According to DFT (r2SCAN), an O atom (bonded to 3 In and 1 Zn; 2.96 Å from the defect) at interstitial H (charge -1; as H on metal; nearest metals Zn at 1.8 Å, In at 1.8 Å, In at 2.8 Å, Ga at 2.9 Å and In at 3.0 Å) in amorphous In-Ga-Zn-O (In:Ga:Zn = 4:1:1) (remark: such values missed their lab check; a learned potential made the glass; usually not the lowest form at this charge) has a quadrupole coupling C_Q of ¹⁷O of -2.63 MHz and a field-gradient asymmetry η of 0.45.